{"formula": "bare Ru(0001) surface", "case": "reaction [C5HF6O2]* + HfCl4 → Cl* + [C5HF6O2]HfCl3* at a full inhibitor layer of hexafluoroacetylacetone (enol) (bound by Hhfac → C5HO2F6* + ½ H2; 2.5 per nm²), 1.57 nm² supercell", "xc": "r²SCAN+rVV10", "remark": "not checked against measurements", "reaction energy (from the separated reactants to the adsorbed products) [eV]": -0.53}
{"formula": "bare Mo(110)", "case": "reaction Hf(NMe2)4 → C8H23HfN4* + H* (by C-H scission; Hf(NMe2)4 = tetrakis(dimethylamido)hafnium) at a full inhibitor layer of aniline (bound by aniline → C6H6N* + ½ H2; 2.6 per nm²), 1.54 nm² cell", "xc": "r²SCAN+rVV10", "remark": "not checked against measurements; a product has no bond to the surface, and might desorb", "reaction energy (from the separated reactants to the adsorbed products) [eV]": 0.12}
{"formula": "amorphous SiO2 with 4.1 OH/nm²", "case": "reaction O-H* + Ru(EtCp)2 → O-Ru(EtCp)* + EtCpH (Ru(EtCp)2 = bis(ethylcyclopentadienyl)ruthenium) at a full inhibitor layer of butyl(dimethylamino)dimethylsilane (bound by SiMe2(nBu)(NMe2) + H* → SiC6H15* + C2H7N; 2.1 per nm²), less one molecule per cell,, 1.45 nm² supercell", "xc": "HSE06-D3(BJ)//r²SCAN+rVV10", "remark": "not checked against measurements; one patch of a glass that a learned potential made; the slab has a lower form", "reaction energy (from the separated reactants to the adsorbed products) [eV]": 0.68}
{"formula": "bare W(110) surface", "case": "reaction Mo(CO)6 → Mo(CO)5* + CO* at a full inhibitor layer of hexanethiol (bound by HexSH → C6H13S* + ½ H2; 6.1 per nm²), less one molecule per cell,, 1.48 nm² supercell", "xc": "r²SCAN+rVV10", "remark": "not checked against measurements; the reference layer relaxed to a lower form", "reaction energy (from the separated reactants to the adsorbed products) [eV]": -1.52}